- the reaction HI* → H* + I* on Ir(111) precovered with 13.6 F per nm², 1.03 nm² cell: rev-vdW-DF2 (remark: this method missed its lab check on clean surfaces' barriers; an adsorbed state may be short-lived) activation barrier from the adsorbed reactant 0.25 eV
- reaction Rh(hfac)(CO)2* → Rh(CO)2* + hfac* on Rh(111) precovered with 7.6 H per nm², 1.57 nm² cell, hfac: hexafluoroacetylacetonate: optB88-vdW//rev-vdW-DF2 (remark: the same calculation in rev-vdW-DF2 missed its lab check on clean surfaces' barriers; the barrier may be too high, as the path starts above the reactants' lowest state) activation barrier from the adsorbed reactant 0.89 eV, energy of the transition state relative to the gas-phase reactant -2.21 eV, energy of the transition state less that on the clean surface, both relative to the gas 0.30 eV